First-principles data

| Formula | System | Functional | Remark | Position of the vertical +2 → +1 level above the top of the valence band of Al$_{0.25}$Ga$_{0.75}$N [eV] | E$_{rel}$ (q: +2 → +1, after the vertical transition) [eV] | Position of the vertical +1 → +2 level above the top of the valence band of Al$_{0.25}$Ga$_{0.75}$N [eV] | E$_{rel}$ (q: +1 → +2, after the vertical transition) [eV] | Configuration-coordinate difference ΔQ between the +2 and +1 charge states [amu^½ Å] |
|---|---|---|---|---|---|---|---|---|
| Al$_2$O$_3$/Al$_{0.25}$Ga$_{0.75}$N(0001) interface with a nearby oxygen vacancy | 1.1 Å into amorphous Al$_2$O$_3$ from interface 2 (N face, (000-1), of Al$_{0.25}$Ga$_{0.75}$N), site bonded to 3 Al | hybrid DFT (HSE06) | one site in one model; a metastable level; a nearby site is lower; a lower state of another sort isn't counted; the defect moves or rebonds away from this site; a lower structure may be missing; this method missed its lab check; includes rebonding | 3.85 | 1.92 | 0.61 | 1.32 | 16.3 |